DFT results

Crystal  Case  Theory  Remark  Energy of the transition state relative to the neutral dangling bond alone and H2S in the gas [eV]
a Si dangling bond (backed by three O) near the interface of SiO2 on the polar faces of 4H-SiC  4.6 Å into the amorphous SiO2 from interface 1, the Si face, (0001), of 4H-SiC against SiO2, total charge 0, reaction: Si• + H2S → Si-SH + H  RPBE  one path at one site in one model; no saddle lies above both ends; not checked against measurements  1.19